Compound & Space group & System & Functional & Remark & Result \\
\hline
hydroxylated monoclinic HfO2(-111), with 2.3 terminal OH and 2.3 bridging OH per nm² & - & band of the O-H stretch of OH bonded to Hf (one mode per cell) at the reacting site before the step O-H* + Si(nPr)Cl3 → O-Si(nPr)Cl2* + HCl, 1.3 nm² cell & PBEsol & such values missed their lab check in r2SCAN+rVV10 & harmonic wavenumber 3704 cm-1 \\
otherwise H-covered Si(001)-2×1 & - & band of the Si-Si stretch of SiH2 bonded to two Si (mixed with the Si-Si stretch of SiH3 bonded to Si; one mode per cell) at the reacting site after the step Si2H6(g) → Si2H5* + H* (at the two atoms of one dimer (bare Si and bare Si)), 2.4 nm² cell & PBEsol & the product may have lower forms & harmonic wavenumber 460 cm-1 \\
GaN(10-10) surface with each top-layer Ga capped by one NH$_2$ and each top-layer N by one H & - & band of the antisymmetric C-H stretch of CH3 bonded to Si (6 modes per cell) at the reacting site after the step N-H* + SiMe3(NMe2) → N-SiMe3* + HNMe2, 1.0 nm² cell & rev-vdW-DF2 & the product may have lower forms & harmonic wavenumber (intensity-weighted mean) 3010 cm-1 \\
AlN(10-10) surface with each top-layer Al capped by one OH and each top-layer N by one H & - & gain peak (mostly the O-H stretch of OH bonded to Al) in the infrared difference spectrum (after less before, reacting groups only, field normal to the surface, 20 cm-1 line width) of the step O-H* + HfCl4 → O-HfCl3* + HCl, 0.9 nm² cell & r2SCAN+rVV10 & the product may have lower forms & harmonic wavenumber 3821 cm-1 \\
α-cristobalite SiO2(101) with 4.9 single silanols per nm² & - & band of the Si-O stretch of OH bonded to Si (one mode per cell) at the reacting site after the step O-HfCl(OH)2* + H2O → O-Hf(OH)3* + HCl (earlier: HfCl4 binds at O-H and loses Cl as HCl, then H2O replaces the grafted group's Cl with OH, releasing HCl (twice)), 1.6 nm² cell & r2SCAN+rVV10 & such values missed their lab check in r2SCAN+rVV10; the product may have lower forms & harmonic wavenumber 960 cm-1; harmonic wavenumber with D in place of H 957 cm-1 \\
a-InGaZnO$_4$ (6.9 OH/nm²) & - & band of the Si-O stretch of O bonded to Ga and Si (one mode per cell) at the reacting site after the step O-H* + Si(OEt)4 → O-Si(OEt)3* + EtOH, 1.2 nm² cell & PBEsol & such values missed their lab check in r2SCAN+rVV10; one small patch, and a learned potential made the glass; the product may have lower forms & harmonic wavenumber 1008 cm-1 \\
molybdenite (MoS$_2$) & P6$_3$/mmc & defect pair of a substitutional O impurity at the S site and a substitutional Ti impurity at the Mo site, 2H polytype, at the measured lattice, charge 0, Cs symmetry, local vibrational mode: the 3rd highest of 4 & PBEsol & may lie within the host's longitudinal optical band & harmonic wavenumber 480 cm-1 \\
β-Si3N4(0001) with 6.0 NH2 and 6.0 NH per nm² & - & band of the scissor of NH2 bonded to Si (mixed with the scissor of NH2 bonded to Hf; scissor of NH2 bonded to Hf and Si; 4 modes per cell) at the reacting site after the step N-HfCl(NH2)2* + NH3 → N-Hf(NH2)3* + HCl (earlier: HfCl4 binds at N-H and loses Cl as HCl, then NH3 replaces the grafted group's Cl with NH2, releasing HCl (twice)), 1.5 nm² cell & r2SCAN+rVV10 & such values missed their lab check in r2SCAN+rVV10; the product may have lower forms & harmonic wavenumber (intensity-weighted mean) 1575 cm-1; harmonic wavenumber with D in place of H 1170 cm-1 \\